Simulation summary

AlAs5In4PTi (Cm) / DFT-PBE / mean atomic volume: 27 Å^3/atom
Ge3SiO8 (P2), -0.75% biaxial strain in the (100) plane / PET-OMAD-S (machine-learned potential) / E_strain: 1.574 meV/atom / mean in-plane stress σ∥ (positive = tensile): -3.768 GPa
ordered Hf0.25Zr0.25Ti0.5Si2 (Amm2), (001) in-plane biaxial strain of +1% / DFT-r2SCAN / mean atomic volume: 16 Å^3/atom
alpha-LiGaO2 (R-3m), -1.2% uniaxial strain along [11-20] / DFT-PBEsol (remark: doubtful) / hole effective mass (harmonic mean over directions): 1.234 m_0